| crystal | symmetry | case | method | remark | result |
|---|---|---|---|---|---|
| low quartz (silicon dioxide) | - | vanadium-on-Si substitution, net spin 0 μB at charge +1 and 1 μB at charge 0 | HISS | this method missed its lab check | donor level (+/0) above Ev 3.07 eV; donor level (+/0) below Ec 5.91 eV |
| zincblende gallium(III) arsenide | - | Mn interstitial | r2SCAN with HSE06 band edges | a lower state may be missing; spin-orbit coupling matters here, and is left out; less sure for a partly filled d or f shell | double donor level (2+/+) above Ev 0.96 eV; double donor level (2+/+) below Ec 0.39 eV |
| gamma-indium monoselenide | R3m | Mo interstitial | DD-RSH-CAM | a lower state may be missing; less sure for a partly filled d or f shell; a charge may not be stable; this method missed its lab check | triple donor level (3+/2+) above Ev 0.29 eV; triple donor level (3+/2+) below Ec 1.16 eV |
| substitutional defect I_Se in an unsupported 2H-WSe2 sheet one monolayer thick | - | - | r2SCAN+rVV10 | such values missed their lab check | donor level (+/0) above Ev 1.09 eV; donor level (+/0) below Ec 0.62 eV; ε(+1/0) vs. vacuum -4.26 eV; acceptor level (0/-) above Ev 1.87 eV; acceptor level (0/-) below Ec -0.17 eV; ε(0/-1) vs. vacuum -3.47 eV |
| wurtzite AlN | P63mc | Sn on Al's site, net spin 0 μB at charge +1 and 1 μB at charge 0 | HISS | one charge is never the lowest (negative U); this method missed its lab check | donor level (+/0) above Ev 5.37 eV; donor level (+/0) below Ec 1.25 eV |
| monoclinic HfO2 | P21/c | Ir on Hf's site, net spin 0 μB at charge -1 and 1 μB at charge -2 | r2SCAN meta-GGA | one charge is never the lowest (negative U); this method missed its lab check | double acceptor level (-/2-) above Ev 3.87 eV; double acceptor level (-/2-) below Ec 0.71 eV |
| ferroelectric LiNbO3 | R3c | Ta on Li's site | r2SCAN with HSE06 band edges + a polaron self-interaction correction | spin-orbit coupling matters here, and is left out; less sure for a partly filled d or f shell; a charge may not be stable; the host's gap is unsure | transition level (4+/3+) above Ev 4.08 eV; transition level (4+/3+) below Ec 0.95 eV |
| zincblende cadmium(II) sulfide | - | As-on-S substitution | HSE06 hybrid DFT | a charge may not be stable; an unsure finite-size correction; not checked against measurements | transition level (5+/3+) above Ev 0.03 eV; transition level (5+/3+) below Ec 2.08 eV |
| HfSiO4 | I41/amd | Ge on Si's site | DD-RSH-CAM | - | transition level (0/2-) above Ev 7.43 eV; transition level (0/2-) below Ec 1.44 eV |
| θ-aluminium oxide | C2/m | vacancy–vacancy complex (V(Al)–V(O)), in its lowest form at each charge | DD-r2SCAN | not checked against measurements | donor level (+/0) above Ev 1.83 eV; dε(+1/0)/dP, referenced to the VBM -16 meV/GPa; pressure coefficient of EC − ε(+1/0) 61 meV/GPa |
| beta-silicon nitride | - | Ag interstitial, net spin 1 μB at charge -2 and 0 μB at charge -3 | r2SCAN meta-GGA | one charge is never the lowest (negative U); this method missed its lab check | triple acceptor level (2-/3-) above Ev 4.62 eV; triple acceptor level (2-/3-) below Ec 0.37 eV |
| excess Mg atom in non-crystalline Si2N2O | - | mean over cells' lowest sites | DD-PBE0 on r2SCAN geometries | not checked against measurements; a learned potential made the glass; the guest binds to a flaw of the glass in some cells | transition level (2+/0) above Ev 2.71 eV |
| tetragonal germanium oxide | - | As–vacancy complex (As(Ge)–V(O)), in its lowest form at each charge | HSE06 hybrid DFT | the pair may not be bound; its two charges lie on unlike sites or axes; not checked against measurements | transition level (3+/+) above Ev 1.53 eV; dε(+3/+1)/dP, referenced to the VBM -4 meV/GPa; pressure coefficient of EC − ε(+3/+1) 57 meV/GPa |
| c-indium sesquioxide | - | vacancy–vacancy complex (V(O)–V(O)), in its lowest form at each charge | r2SCAN meta-GGA | the pair may not be bound; its two charges lie on unlike sites or axes; not checked against measurements | transition level (4+/2+) above Ev 0.73 eV; dε(+4/+2)/dP, referenced to the VBM -25 meV/GPa; pressure coefficient of EC − ε(+4/+2) 59 meV/GPa |
| beta-molybdenum disilicide | - | Ti interstitial | DD-RSH-CAM | an unsure finite-size correction; a lower state may be missing; less sure for a partly filled d or f shell; a charge may not be stable; this method missed its lab check | transition level (2+/0) above Ev 0.02 eV; transition level (2+/0) below Ec 0.34 eV |
| tetragonal lead titanium oxide | P4mm | Ta interstitial | DD-RSH-CAM | a lower state may be missing; spin-orbit coupling matters here, and is left out; a less sure level; less sure for a partly filled d or f shell; a charge may not be stable; the guest may have taken a host atom's site; this method missed its lab check | transition level (4+/3+) above Ev 2.70 eV; transition level (4+/3+) below Ec 1.18 eV; triple donor level (3+/2+) above Ev 2.72 eV; triple donor level (3+/2+) below Ec 1.16 eV |
| an extra La atom in amorphous Al2SiO5 | - | mean over cells' lowest sites | DD-PBE0 on r2SCAN geometries | not checked against measurements; a learned potential made the glass; a charge between them is left out, as it didn't stay on the guest | transition level (3+/+) above Ev 5.47 eV |
| cubic diamond (carbon) | - | substitutional Cl, in its lowest form at each charge | DD-r2SCAN | the spin is unsure | acceptor level (0/-) above Ev 4.21 eV; dε(0/-1)/dP, referenced to the VBM 3 meV/GPa; pressure coefficient of EC − ε(0/-1) 3 meV/GPa |
| zinc-blende InAs | F-43m | Ir on In's site | DD-RSH-CAM | spin-orbit coupling matters here, and is left out; a less sure level; less sure for a partly filled d or f shell; a charge may not be stable; this method missed its lab check | double donor level (2+/+) above Ev 0.09 eV; double donor level (2+/+) below Ec 0.44 eV |
| B-tantalum(V) oxide | - | Fe interstitial | HSE06 hybrid DFT | a lower state may be missing; less sure for a partly filled d or f shell; the host's gap is unsure; this method missed its lab check | triple donor level (3+/2+) above Ev 2.59 eV; triple donor level (3+/2+) below Ec 2.17 eV; double donor level (2+/+) above Ev 4.22 eV; double donor level (2+/+) below Ec 0.54 eV; donor level (+/0) above Ev 4.49 eV; donor level (+/0) below Ec 0.27 eV |
| IGZO (InGaZnO4) | P2/m | vacancy–H complex (V(Ga)–H(i)), with its cations ordered, net spin 1 μB at charge +1 and 0 μB at charge 0 | HISS | one charge is never the lowest (negative U); this method missed its lab check | donor level (+/0) above Ev 1.95 eV; donor level (+/0) below Ec 2.09 eV |
| zirconium oxide (ZrO2) | P42/nmc | Cu interstitial | HSE06 hybrid DFT | a lower state may be missing; less sure for a partly filled d or f shell; the host's gap may be too narrow; this method missed its lab check | triple donor level (3+/2+) above Ev 1.16 eV; triple donor level (3+/2+) below Ec 4.58 eV; double donor level (2+/+) above Ev 2.39 eV; double donor level (2+/+) below Ec 3.35 eV; transition level (+/-) above Ev 5.15 eV; transition level (+/-) below Ec 0.59 eV |
| Cr adatom defect in free-standing monolayer h-BN | - | - | r2SCAN+rVV10 | such values missed their lab check | donor level (+/0) above Ev 1.09 eV; ε(+1/0) vs. vacuum -4.95 eV |
| oxygen interstitial (O_i) in amorphous In-Ga oxide with In:Ga = 1:1 | - | at a site where it rests at charge 0 as a peroxide ion, with O bonded to In at 2.24 Å, In at 2.39 Å, In at 2.63 Å, and O bonded to In at 2.13 Å, In at 2.17 Å, Ga at 2.34 Å | HSE06 hybrid DFT | a learned potential made the glass; not checked against measurements, and a related check on crystals missed; one site in one model | transition level (0/2-) above Ev 1.46 eV |
| Bi adsorbed on free-standing single-layer 2H-WS2 | - | - | rev-vdW-DF2 | such values missed their lab check | donor level (+/0) above Ev 0.42 eV; donor level (+/0) below Ec 1.44 eV; ε(+1/0) vs. vacuum -5.51 eV |
| A-type lanthanum(III) oxide | - | C-on-O substitution, on the 1a site with 6 La + 6 O neighbours at a mean 2.94 Å | r2SCAN with HSE06 band edges | r2SCAN misplaces the host's 4f levels; the host's gap may be too narrow | transition level (4+/2+) above Ev 2.39 eV; transition level (4+/2+) below Ec 2.89 eV; transition level (2+/0) above Ev 2.84 eV; transition level (2+/0) below Ec 2.45 eV; acceptor level (0/-) above Ev 2.99 eV; acceptor level (0/-) below Ec 2.29 eV |
| 4H-silicon carbide | - | C self-interstitial, net spin 1 μB at charge +1 and 2 μB at charge 0 | HSE06 hybrid DFT | the spin is unsure | donor level (+/0) above Ev 1.56 eV; donor level (+/0) below Ec 1.58 eV |
| wurtzite gallium(III) nitride | P63mc | C interstitial | HSE06 hybrid DFT | a lower state may be missing; the host's gap may be too narrow; this method missed its lab check | transition level (4+/2+) above Ev 0.31 eV; transition level (4+/2+) below Ec 2.90 eV; double donor level (2+/+) above Ev 1.59 eV; double donor level (2+/+) below Ec 1.62 eV; donor level (+/0) above Ev 2.36 eV; donor level (+/0) below Ec 0.85 eV |
| excess Cu atom in non-crystalline HfSiO4 | - | mean over cells' lowest sites | r2SCAN meta-GGA | not checked against measurements; a learned potential made the glass | double donor level (2+/+) above Ev 1.21 eV |
| In on Sn's site in free-standing monolayer 1T-SnSe2 | - | - | HSE06 hybrid DFT | one charge is never the lowest in HSE06 (negative U); such values missed their lab check | donor level (+/0) above Ev 0.81 eV; donor level (+/0) below Ec 0.71 eV; ε(+1/0) vs. vacuum -5.77 eV; acceptor level (0/-) above Ev 0.47 eV; acceptor level (0/-) below Ec 1.06 eV; ε(0/-1) vs. vacuum -6.11 eV |
| S adatom defect on a suspended 1T-SnS2 monolayer | - | - | rev-vdW-DF2 | such values missed their lab check | transition level (2+/0) above Ev 0.16 eV; transition level (2+/0) below Ec 1.32 eV; ε(+2/0) vs. vacuum -6.79 eV |
| ordered Hf0.5Zr0.5O2 | Pc | W–O complex (W(Hf)–O(i)), an ordered alloy, in its lowest form at each charge | r2SCAN meta-GGA | not checked against measurements | transition level (2+/0) above Ev 1.03 eV; dε(+2/0)/dP, referenced to the VBM 9 meV/GPa; pressure coefficient of EC − ε(+2/0) 4 meV/GPa |